Simulation summary

Compound & Space group & Functional & Remark & Result \\
\hline
Hf4Zr2GaBi2 & Amm2 & r2SCAN & - & transverse acoustic velocity v$_{T}$ in polycrystalline form 2.255 km s⁻¹; Debye temperature from elastic constants 266.1 K \\
Mg$_{2}$Pd$_{10}$AlGa$_{3}$ & Amm2 & PET-OMat-S (machine-learned potential) & - & transverse acoustic velocity v$_{T}$ in polycrystalline form 2.265 km s⁻¹; Debye temperature from elastic constants 305.3 K \\
Ba2Ag3HgGa6 & P-6m2 & PBEsol & - & transverse acoustic velocity v$_{T}$ in polycrystalline form 1.852 km s⁻¹; Debye temperature from elastic constants 222.3 K \\
HfZr5Al2N2 & Amm2 & r2SCAN & - & transverse acoustic velocity v$_{T}$ in polycrystalline form 3.788 km s⁻¹; Debye temperature from elastic constants 482.4 K \\
La$_{2}$Pd$_{3}$PtAgGa$_{3}$ & Cm & PET-OMat-S (machine-learned potential) & - & transverse acoustic velocity v$_{T}$ in polycrystalline form 1.202 km s⁻¹; Debye temperature from elastic constants 149.2 K \\
SrCaAg$_{2}$O$_{4}$ & P$\bar{1}$ & r2SCAN & - & transverse acoustic velocity v$_{T}$ in polycrystalline form 2.647 km s⁻¹; Debye temperature from elastic constants 362.5 K \\
MoWIn$_{2}$O$_{8}$ & P$\bar{1}$ & SevenNet-0 (machine-learned potential) & - & transverse acoustic velocity v$_{T}$ in polycrystalline form 2.946 km s⁻¹; Debye temperature from elastic constants 421.6 K \\
Ti$_{3}$Ir$_{2}$NiGaSi$_{2}$ & Amm2 & r2SCAN & - & transverse acoustic velocity v$_{T}$ in polycrystalline form 3.064 km s⁻¹; Debye temperature from elastic constants 422.8 K \\
Cd$_{2}$Hg$_{4}$SeS$_{5}$ & P1 & Stillinger-Weber (force field) & - & transverse acoustic velocity v$_{T}$ in polycrystalline form 2.018 km s⁻¹; Debye temperature from elastic constants 228.3 K \\
Fe$_{5}$CoPd$_{2}$Pt$_{2}$ & Pmm2 & PET-OMat-S (machine-learned potential) & - & transverse acoustic velocity v$_{T}$ in polycrystalline form 2.138 km s⁻¹; Debye temperature from elastic constants 300.2 K \\
SnGe$_{3}$S$_{2}$TeSe & Cm & PET-OMat-S (machine-learned potential) & - & transverse acoustic velocity v$_{T}$ in polycrystalline form 1.857 km s⁻¹; Debye temperature from elastic constants 210.7 K \\
Ta8NiPt3 & P422 & r2SCAN & - & transverse acoustic velocity v$_{T}$ in polycrystalline form 2.534 km s⁻¹; Debye temperature from elastic constants 327.6 K \\
Be$_{2}$Ge$_{2}$PSb$_{2}$As & P1 & PBEsol & - & transverse acoustic velocity v$_{T}$ in polycrystalline form 3.070 km s⁻¹; Debye temperature from elastic constants 364.0 K \\
Mn$_{2}$GaGe & I4mm & PBEsol & - & transverse acoustic velocity v$_{T}$ in polycrystalline form 3.633 km s⁻¹; Debye temperature from elastic constants 509.2 K; spin polarisation near the Fermi level -24.63 % \\
Rb$_{2}$TiBrCl$_{5}$ & I4mm & PBEsol & - & transverse acoustic velocity v$_{T}$ in polycrystalline form 1.514 km s⁻¹; Debye temperature from elastic constants 166.2 K \\
In$_{2}$CrAlO$_{6}$ & R3 & r2SCAN & - & transverse acoustic velocity v$_{T}$ in polycrystalline form 3.980 km s⁻¹; Debye temperature from elastic constants 601.5 K \\
CaCdCu4O6 & Pmm2 & SevenNet-0 (machine-learned potential) & - & transverse acoustic velocity v$_{T}$ in polycrystalline form 2.170 km s⁻¹; Debye temperature from elastic constants 311.5 K \\
Ca$_{3}$Y$_{3}$P$_{3}$TeS$_{2}$ & Cm & MACE-MPA-0 (machine-learned potential) & - & transverse acoustic velocity v$_{T}$ in polycrystalline form 3.357 km s⁻¹; Debye temperature from elastic constants 379.5 K \\
Cd₄Hg₂SSeTe₄ & C222, no. 21 & PBEsol & - & transverse acoustic velocity v$_{T}$ in polycrystalline form 1.484 km s⁻¹; Debye temperature from elastic constants 157.3 K \\
MnFeAu$_{8}$Zn$_{6}$ & I4/mmm & MACE-MPA-0 (machine-learned potential) & - & transverse acoustic velocity v$_{T}$ in polycrystalline form 1.140 km s⁻¹; Debye temperature from elastic constants 152.6 K \\
Be$_{3}$HgTeS$_{3}$ & R3m & r2SCAN & - & transverse acoustic velocity v$_{T}$ in polycrystalline form 2.689 km s⁻¹; Debye temperature from elastic constants 334.4 K \\
ordered Zr$_{1.5}$Ti$_{0.5}$B & Cm & SevenNet-l3i5 (machine-learned potential) & - & transverse acoustic velocity v$_{T}$ in polycrystalline form 2.979 km s⁻¹; Debye temperature from elastic constants 393.3 K \\
In$_{2}$F$_{3}$ & C2/m & AM05 & - & transverse acoustic velocity v$_{T}$ in polycrystalline form 1.706 km s⁻¹; Debye temperature from elastic constants 213.4 K \\
MnCo$_{2}$Al$_{3}$ & P4/mmm & r2SCAN & doubtful & transverse acoustic velocity v$_{T}$ in polycrystalline form 4.165 km s⁻¹; Debye temperature from elastic constants 596.1 K \\